PBE gives the (100) surface plane of ordered GaP0.8Sb0.2 [No. 44] (8.0 Å slab) an avg. NN distance rNN of 2.391 Å, a film thickness (nucleus to nucleus) of 7.184 Å and a separation of the closest pair of atoms of 2.344 Å.